Calculated properties

[rev-vdW-DF2] incoming H atom adsorbed on Ru(0001) with 4.9 C2H5 per nm² already on the surface, periodic surface cell of 1.02 square nanometres (remark: the layer has a lower arrangement that the search missed; the search may have missed a lower arrangement of the layer): smallest bond length between H of the adsorbate and Ru of the surface = 1.88 angstrom
[DFT (r2SCAN)] indium gallium oxide (amorphous, 1 In per 2 Ga), Ga atom (bonded to 4 O; 3.75 Å from the defect) at an O vacancy (charge +2; the missing O was bonded to 2 In and 1 Ga; nearest metals Ga at 2.0 Å, In at 2.1 Å, In at 2.5 Å, In at 3.0 Å and In at 3.2 Å) (remark: not checked against measurements; a learned potential made the glass; without the cell's charged background, about 0.2 eV higher per unit of positive charge; with the core hole its sign may differ): initial-state Ga 1s core-level shift (CLS) from the mean Ga binding energy in the defect-free film = 0.32 eV, defect-induced initial-state shift in the Ga 1s binding energy of the same atom = 0.13 eV
[hybrid DFT (HSE06)] Ta on Hf's site near the interface of amorphous HfO2 on amorphous SiO2, 0.1 Å into the amorphous HfO2 from interface 2, at a site bonded to 7 O (remark: one site in one model; this method missed its lab check): A_iso(181Ta) of the atom with the highest spin population, q = -2 = -124.3 MHz
[PBEsol ΔSCF on r2SCAN+rVV10 geometries] aminated m-HfO2(001) with 3.8 bridging NH2/nm² and 3.8 bridging OH/nm², N atom (in C8H25HfN4; bonded to 2 C and Hf; one of 3 alike) of reacted Hf(NMe2)4 (turned into C8H25HfN4 (with H from the slab, on N and O)), adsorption density 0.95 nm⁻² (remark: its lab check passed, but had no case like this; the surface is metastable, as it has a lower form; other products may be lower): E_B(N 1s) (adsorbate-free surface E_vac = 0, calibrated to one experimental line) = 402.20 eV
[rev-vdW-DF2] pristine (100) face of MgO, ordered monolayer of the phosphonic acid C12H27O3P (R-PO(OH)2 → RPO3H* + H*, R = dodecyl, H* on a surface anion), 3.79 molecules per square nanometre, with 1 in the computational cell (remark: this kind of calculation missed its lab check; such tilts were far too large): chain tilt θ_t away from the perpendicular to the surface = 48 deg
[r2SCAN on r2SCAN+rVV10 geometries] hydroxyl-covered hexagonal La2O3(0001) bearing 10.0 OH groups per square nanometer, surface O atom (bonded to 2 H and 2 La; donating an H bond to O; 0.2 Å below the adsorbate-free surface's top heavy atom) beside reacted Cl2 (split into 2 × Cl (on La)), adsorption density 0.83 nm⁻² (remark: one of several forms of this termination; the surface is metastable, as it has a lower form; other products may be lower; a little less sure, as it converged slowly): Q_Bader of O (final state, incl. core-hole charge) = -0.86 e
[r2SCAN + T-matrix and Boltzmann transport] corundum-type Ga2O3, substitutional Cr impurity at the Ga site (Cr_Ga), neutral charge state, spin moment 3 μ_B, defect density 1×10²⁰ cm⁻³ (remark: this method missed its lab check; leaves out scattering by the defect's spin or reorientation): in-plane (⊥ c) lattice thermal conductivity at room temperature = 15.7 W/(m K), lattice thermal conductivity along the c axis at room temperature = 16.6 W/(m K)
[HSE06-D3(BJ)//r2SCAN+rVV10] GaN(10-10), with one NH2 on each top Ga and one H on each top N, etch step *Ga + *NH + HF(g) + H2O(g) → *Ga-F + *NH-H + H2O(g) (HF splitting its H-F bond over Ga and NH, with H2O as the proton's relay), 0.99 nm² cell (remark: not checked against measurements): energy change on co-adsorbing the two unreacted molecules (negative means bound) = -1.45 eV, net energy change from isolated reactants to isolated products = 1.81 eV, ΔE_rxn (separated reactants → separated products, best site found) = 0.91 eV, reaction energy from separated reactants to adsorbed products = 0.96 eV
[rev-vdW-DF2] a single Co adatom on graphene under 1.5% of biaxial tension (remark: the same calculation in r2SCAN+rVV10 missed its lab check on metal adatoms; functionals disagree on its spin): adatom adsorption energy, E_ads = E(slab+atom) − E(slab) − E(atom) = -1.329 eV
[optB88-vdW//rev-vdW-DF2] the reaction cyclo[C(CHCH2)CHCHCHCH]* → cyclo[C(CHCH)CHCHCHCH]* + H* on Rh(100) (remark: not checked against measurements): reaction energy at infinite separation of the adsorbed species = 0.10 eV
[DFT (r2SCAN)] Os (P63/mmc), V migration by the vacancy mechanism, on Os's site, paired with a vacancy of Os (remark: this method missed its lab check on differences between solutes): diffusion activation energy at the equilibrium vacancy concentration = 6.40 eV, activation energy for diffusion with a frozen-in vacancy concentration = 3.12 eV
[DFT (r2SCAN)] alpha-Al2O3 (R-3c), vacancy–Ga complex (Va_O–Ga_Al), overall spin moment 1 μB when the defect charge is -1, 0 μB when it is -2 (remark: a lower electronic state was found; such values missed their lab check): emission linewidth at 0 K for hole capture by the -2 charge state = 0.63 eV
[DFT-PBEsol] isolated Ni atom on the clean (101) surface of anatase-phase TiO2 (remark: the same calculation in r2SCAN+rVV10 missed its lab check on barriers; the adatom is metastable, as it's lower once it enters or rearranges the surface; it may sink or react before it hops; it lies within the top layers, so is no ordinary adatom; assumes that the spin changes freely along the path): minimum activation energy for surface diffusion by hopping = 1.178 eV, hopping diffusion barrier along the second easiest direction = 1.652 eV
[harmonic transition-state theory on RPBE//rev-vdW-DF2] surface reaction cyclo[CH(SiI)CHCHCHCH]* → (Cp)* + SiI* over the (131) surface of C54-type TiSi2, Si/Ti-terminated, axis setting a < b < c: log₁₀ of the forward rate constant k_f (s⁻¹) at 200 °C = 5.4, log₁₀ of the forward rate constant k_f (s⁻¹) at 300 °C = 6.9, log₁₀ of the forward rate constant k_f (s⁻¹) at 400 °C = 7.9, log₁₀(k_−1/s⁻¹), reverse step, per site with θ = 1 for each reacting adsorbate, T = 300 °C = -7.5
[TASK] V_O with added H near the a-ZrO2/a-Al2O3 interface, depth in a-ZrO2 = 0.6 Å, relative to interface 1 (remark: one site in one model; the glass itself may hold the carrier; a nearby site is lower; a lower state of another sort isn't counted; the same calculation in HSE06 missed its lab check): (+1/0) charge transition level above the VBM of amorphous ZrO2 = 3.94 eV
[CCSD(T)//ωB97X-D3(BJ)] gas-phase proton-transfer reaction ZrCl3F + HF → ZrCl2F2 + HCl (remark: the same calculation in ωB97M-V missed its lab check on activation energies; its basis overbinds saddles with such heavy atoms, so the barrier is probably too low): H(TS) − H(separated reactants) at 298 K on the singlet (S = 0) surface = -0.9 kJ mol⁻¹
[PBEsol ΔSCF on r2SCAN+rVV10 geometries] fluorinated bixbyite Y2O3(111) slab with 3.1 bridge-site F atoms per nm² of surface, O atom (in CHO2; bonded to C, and to 2 Y of the surface) of reacted HCOOH (split into CHO2 (on Y) and H (on O)), adsorption density 0.52 nm⁻² (remark: not checked against measurements; other products may be lower): O 1s binding energy minus that of O bonded to C in gaseous HCOOH = -2.01 eV
[hybrid DFT (HSE06)] V_Ga near the interface of pseudomorphic Al0.5Ga0.5N on GaN(0001), 4.1 Å into Al0.5Ga0.5N from interface 1, Ga-face (0001) GaN against Al0.5Ga0.5N, site bonded to 4 N (remark: one site in one model; a metastable level; the defect moves or rebonds away from this site; a broken-symmetry spin state; this method missed its lab check): +2/+1 CTL relative to the GaN VBM = 0.36 eV, (+2/+1) charge transition level below the CBM of GaN = 2.85 eV, +2/+1 CTL relative to the Al0.5Ga0.5N VBM = 0.63 eV, (+2/+1) charge transition level below the CBM of Al0.5Ga0.5N = 3.52 eV
[hybrid DFT (HSE06)] ordered Hf0.5Zr0.5O2 (Pc), W–Al complex (W_Hf–Al_Hf), polar orthorhombic phase, Hf and Zr in alternate (001) planes, charge -2, spin 3/2, about C1 symmetry, nucleus: Zr with 7 O at 2.04 to 2.24 Å, 3.39 Å from the atom with the most spin (remark: hardly checked against measurements for such a metal; the isotropic part is numerically unsure by about 3 MHz; the isotropic part lacks core polarization): ⁹¹Zr hyperfine interaction tensor eigenvalue closest to zero = -5.45 MHz, A(⁹¹Zr) principal value (middle in magnitude) = -6.15 MHz, largest-magnitude principal value of the ⁹¹Zr hyperfine tensor = -6.45 MHz
[binary-encounter-Bethe (BEB) theory on G0W0 levels//ωB97X-D3(BJ)] gaseous Ru(NH2), name: amidoruthenium (remark: not checked against measurements): Maxwellian EII rate coefficient at kT_e = 2 eV = 1.5e-15 m³/s, Maxwellian EII rate coefficient at kT_e = 3 eV = 7.2e-15 m³/s, Maxwellian EII rate coefficient at kT_e = 5 eV = 3e-14 m³/s, Maxwellian EII rate coefficient at kT_e = 10 eV = 1.1e-13 m³/s
[HSE06//r2SCAN+rVV10] Cl/4H-SiC(11-20) at 14.9 Cl per nm², starting from the bare surface, reaction HCl(g) → Cl(surface) + 1/2 H2(g), in-plane supercell area: 1.07 nm2 (remark: r2SCAN+rVV10 missed its lab check on metals; a rebuilt layer, which a real surface needn't reach): mean energy change of the reaction on going from zero to this coverage = -0.71 eV
[DD-PBE0 on HSE06 geometries] wurtzite AlN (P63mc), Ti–Ge complex (Ti_Al–Ge_Al), charge -1, spin 1/2, about Cs symmetry, nucleus: Al with 4 N at 1.86 to 1.90 Å, 3.32 Å from the atom with the most spin, mean of 2 alike (remark: the isotropic part lacks core polarization): ²⁷Al isotropic hyperfine coupling constant = 15.3 MHz, ²⁷Al dipolar hyperfine coupling b (A_∥ = a_iso + 2b) = 1.20 MHz
[hybrid DFT (HSE06)] Ge dangling bond back-bonded to three Ge atoms near the SiO2/Ge(001) interface, depth in Ge = 0.7 Å, relative to interface 1 (remark: one site in one model; one charge is only metastable; this method failed its lab check on Si and SiC): vertical charge transition level above the Ge VBM (charge 0 → -1) = 0.37 eV, reorganisation energy released in charge state -1 after vertical charge transition from 0 = 0.42 eV, mass-weighted displacement ΔQ between charge states 0 and -1 = 4.5 amu^½ Å
[DFT-PBEsol] β-Si3N4(0001) surface terminated with 6.0 NH2 and 6.0 NH per nm², band of the C-C stretch of CH3 bonded to C (mixed with the N-C stretch of CH3 bonded to N; the higher in wavenumber of 2 such; 2 modes per cell) at the reacting site before the step N-Hf(NH2)(NEtMe)2* + NH3 → N-Hf(NH2)2(NEtMe)* + HNEtMe (earlier: Hf(NEtMe)4 binds at N-H and loses NEtMe as HNEtMe, then NH3 replaces the grafted group's NEtMe with NH2, releasing HNEtMe), slab model with a cell area of 1.5 nm² (remark: not checked against measurements): out-of-plane IR intensity per cell = 7.4 km/mol